Computed values

- Se on S's site in free-standing monolayer GeS (puckered): r2SCAN+rVV10 (remark: the carrier is lower when delocalised; an unsure charge correction; such values missed their lab check) (2+/+) charge transition level above the VBM -0.82 eV, (2+/+) charge transition level below the CBM 2.80 eV, (+2/+1) transition level referenced to vacuum -6.16 eV
- Ga7AlAs8 in F-43m, Hf on Al's site, an ordered alloy: G₀W₀@r2SCAN + r2SCAN relaxation energies (remark: spin-orbit coupling matters here, and is left out; less sure for a partly filled d or f shell; not converged with the cell's size; not checked against measurements) (+/0) charge transition level above the VBM 1.49 eV
- (NH₃)_S in free-standing monolayer 2H-WS₂: HSE06 (remark: the same atoms are lower as another defect; such values missed their lab check) (+/0) charge transition level above the VBM 0.34 eV, (+/0) charge transition level below the CBM 2.02 eV, (+1/0) transition level referenced to vacuum -5.77 eV, (0/−) charge transition level above the VBM 2.05 eV, (0/−) charge transition level below the CBM 0.32 eV, (0/-1) transition level referenced to vacuum -4.07 eV
- α-Al₂O₃ in R3̄c, rhombohedral, Ta at an interstitial site, net spin moment: 0 μB for charge +3, 1 μB for charge +2, metastable defect configuration for charge +2: DD-r2SCAN (remark: one charge is never the lowest (negative U); it has rearranged away from the named sites) (3+/2+) charge transition level above the VBM 6.42 eV, (3+/2+) charge transition level below the CBM 3.73 eV
- S-substitutional Ni in freestanding ML 1T-SnS₂: r2SCAN+rVV10 with spin–orbit coupling (remark: the same atoms are lower as another defect; such values missed their lab check) (0/−) charge transition level above the VBM 2.02 eV, (0/−) charge transition level below the CBM -0.07 eV, (0/-1) transition level referenced to vacuum -5.09 eV
- c-BN, Au at an interstitial site: DD-RSH-CAM (remark: a lower state may be missing; spin-orbit coupling matters here, and is left out; less sure for a partly filled d or f shell; a charge may not be stable; the guest may have taken a host atom's site; this method missed its lab check) (3+/2+) charge transition level above the VBM 0.27 eV, (3+/2+) charge transition level below the CBM 6.27 eV
- ordered Mg₀.₂₅Zn₀.₇₅Se in P4̄3m, cubic, F incorporated on the Se sublattice, alloy with an ordered atomic arrangement: G₀W₀@r2SCAN + r2SCAN relaxation energies (remark: the host's gap may be too narrow; not converged with the cell's size; not checked against measurements) (+/−) charge transition level above the VBM 2.54 eV
- zinc-blende InP in F-43m, Bi on In's site, in its lowest form at each charge: HSE06 (+/0) charge transition level above the VBM 0.74 eV, shift per unit pressure of the (+1/0) defect level measured from the valence band edge, E_T − E_V 14 meV/GPa, d[E_C − ε(+1/0)]/dP 75 meV/GPa
- extra Ir atom in densified amorphous SiO₂, averaged over cells with only the lowest-energy site of each counted: HSE06 on r2SCAN geometries (remark: not checked against measurements; the glass is a bond-switching model) (3+/2+) charge transition level above the VBM 0.84 eV, (2+/+) charge transition level above the VBM 2.69 eV, (+/0) charge transition level above the VBM 3.13 eV, (0/−) charge transition level above the VBM 4.83 eV
- C-type O₃Sc₂, Pt at an interstitial site: HSE06 (remark: a lower state may be missing; spin-orbit coupling matters here, and is left out; less sure for a partly filled d or f shell; the host's gap may be too narrow; this method missed its lab check) (4+/2+) charge transition level above the VBM 1.83 eV, (4+/2+) charge transition level below the CBM 3.88 eV, (2+/0) charge transition level above the VBM 2.72 eV, (2+/0) charge transition level below the CBM 2.99 eV
- luzonite-type Ga₀.₇₅Al₀.₂₅As, Sn incorporated on the As sublattice, alloy with an ordered atomic arrangement: HSE06 (remark: a charge may not be stable; not checked against measurements) (+/0) charge transition level above the VBM 0.08 eV, (+/0) charge transition level below the CBM 1.59 eV
- cubic O₃SrTi, Pd incorporated on the Sr sublattice: G₀W₀@r2SCAN + r2SCAN relaxation energies (remark: less sure for a partly filled d or f shell; the host's gap is unsure; not converged with the cell's size; not checked against measurements) (2+/+) charge transition level above the VBM 0.82 eV, (+/0) charge transition level above the VBM 1.09 eV
- MgZnO2 in Pmc21, Sc on Zn's site, an ordered alloy: DD-RSH-CAM + a hydrogenic model with r2SCAN's band mass (remark: less sure for a partly filled d or f shell; the host's gap may be too wide; this method missed its lab check) (+/0) charge transition level above the VBM 5.65 eV, (+/0) charge transition level below the CBM 0.08 eV
- MgO in Fm-3m, Re on Mg's site, net spin 2 μB at charge +3 and 3 μB at charge +2: HISS (remark: this method missed its lab check) (3+/2+) charge transition level above the VBM 1.47 eV, (3+/2+) charge transition level below the CBM 6.34 eV
- rhombohedral perovskite AlLaO₃, Cr incorporated on the Al sublattice, total spin moment of 2 μB in the +1 charge state and 3 μB in the 0 charge state: HSE06 (+/0) charge transition level above the VBM 1.42 eV, (+/0) charge transition level below the CBM 4.04 eV
- Si on Se's site in free-standing monolayer GaSe: rev-vdW-DF2 (remark: such values missed their lab check) (0/−) charge transition level above the VBM 1.63 eV, (0/−) charge transition level below the CBM 0.23 eV, (0/-1) transition level referenced to vacuum -4.39 eV, (−/2−) charge transition level above the VBM 2.28 eV, (−/2−) charge transition level below the CBM -0.42 eV, (-1/-2) transition level referenced to vacuum -3.73 eV
- GaN (gallium nitride), Al–Li complex (Al_Ga–Li_Ga), total spin moment of 1 μB in the -1 charge state and 0 μB in the -2 charge state: HSE06 (−/2−) charge transition level above the VBM 1.16 eV, (−/2−) charge transition level below the CBM 2.05 eV
- Au atom dissolved interstitially in amorphous Si₃N₄, averaged over cells with only the lowest-energy site of each counted: r2SCAN+rVV10 on r2SCAN geometries (remark: not checked against measurements; a learned potential made the glass; the guest binds to a flaw of the glass in some cells; charge or spin leaves the guest in some cells; inside a band) (2+/+) charge transition level above the VBM -0.23 eV
- substitutional Nb on the In site in freestanding InSe monolayer: dielectric-dependent range-separated hybrid r2SCAN (remark: the defect holds the carrier little better than the perfect sheet does; such values missed their lab check) (2+/+) charge transition level above the VBM 0.24 eV, (2+/+) charge transition level below the CBM 2.94 eV, (+2/+1) transition level referenced to vacuum -6.71 eV
- CaF₂ (calcium fluoride) in Fm3̄m, cubic, Ca vacancy, total spin moment of 1 μB in the +1 charge state and 0 μB in the 0 charge state: r²SCAN (remark: this method missed its lab check) (+/0) charge transition level above the VBM 0.15 eV, (+/0) charge transition level below the CBM 7.89 eV
- rutile SnO2 in P42/mnm, N on O's site, net spin 1 μB at charge 0 and 0 μB at charge -1: HISS (remark: this method missed its lab check) (0/−) charge transition level above the VBM 3.26 eV, (0/−) charge transition level below the CBM 0.79 eV
- A-type La₂O₃, Bi incorporated on the La sublattice, total spin moment of 1 μB in the +1 charge state and 0 μB in the 0 charge state: r²SCAN (remark: one charge is never the lowest (negative U); the host itself traps this carrier about as well; this method missed its lab check) (+/0) charge transition level above the VBM 0.34 eV, (+/0) charge transition level below the CBM 3.88 eV
- Mn atom dissolved interstitially in amorphous HfSiO₄, averaged over cells with only the lowest-energy site of each counted: HSE06 on r2SCAN geometries (remark: not checked against measurements; a learned potential made the glass) (3+/2+) charge transition level above the VBM 1.06 eV, (2+/0) charge transition level above the VBM 4.20 eV
- an extra Ti atom in amorphous LaAlO3, mean over cells' lowest sites: r²SCAN (remark: not checked against measurements; a learned potential made the glass; charge or spin leaves the guest in some cells) (2+/+) charge transition level above the VBM 3.50 eV
- anosovite-type N₅Ta₃, F at an interstitial site: DD-RSH-CAM (remark: a lower state may be missing; the guest may have taken a host atom's site; an unsure finite-size correction; this method missed its lab check) (5+/3+) charge transition level above the VBM 0.83 eV, (5+/3+) charge transition level below the CBM 1.48 eV
- an extra Co atom in amorphous HfAl2O5, mean over cells' lowest sites: r²SCAN (remark: not checked against measurements; a learned potential made the glass) (3+/2+) charge transition level above the VBM 0.83 eV, (2+/+) charge transition level above the VBM 2.77 eV, (+/0) charge transition level above the VBM 3.79 eV, (0/−) charge transition level above the VBM 4.13 eV
- polar orthorhombic HfO₂ in Pca2₁, orthorhombic, N–Ta complex (N_O–Ta_Hf), global-minimum configuration found for each charge state: r²SCAN (remark: its two charges lie on unlike sites or axes; not checked against measurements) (+/0) charge transition level above the VBM 0.91 eV, shift per unit pressure of the (+1/0) defect level measured from the valence band edge, E_T − E_V 2 meV/GPa, d[E_C − ε(+1/0)]/dP 10 meV/GPa
- ordered Mg₀.₇₅Cd₀.₂₅Te in P4̄3m, cubic, W at an interstitial site, alloy with an ordered atomic arrangement: r2SCAN+rVV10 with HSE06 band edges (remark: a lower state may be missing; spin-orbit coupling matters here, and is left out; less sure for a partly filled d or f shell; an unsure finite-size correction; the host's gap may be too narrow) (3+/2+) charge transition level above the VBM 0.75 eV, (3+/2+) charge transition level below the CBM 2.00 eV
- GaSb (gallium antimonide), Ga vacancy, total spin moment of 2 μB in the -1 charge state and 1 μB in the -2 charge state: HSE06 (remark: the spin is unsure) (−/2−) charge transition level above the VBM 0.30 eV, (−/2−) charge transition level below the CBM 0.46 eV
- InAlP2 in P-4m2, Ni on Al's site: DD-RSH-CAM (remark: less sure for a partly filled d or f shell; this method missed its lab check) (0/−) charge transition level above the VBM 0.12 eV, (0/−) charge transition level below the CBM 2.25 eV
- HfZrO4 in Cmmm, Ba on Hf's site: G₀W₀@r2SCAN + r2SCAN relaxation energies (remark: the carriers may be the host's own; a charge may not be stable; the host's gap may be too narrow; the carriers probably lie mostly on the host's atoms; not converged with the cell's size; not checked against measurements) (2+/+) charge transition level above the VBM 0.64 eV
- ordered GeSe₀.₂₅S₀.₇₅ in P1̄, triclinic, Bi incorporated on the Se sublattice, alloy with an ordered atomic arrangement: r2SCAN+rVV10 with HSE06 band edges (remark: spin-orbit coupling matters here, and is left out; this method missed its lab check) (0/−) charge transition level above the VBM 0.56 eV, (0/−) charge transition level below the CBM 1.06 eV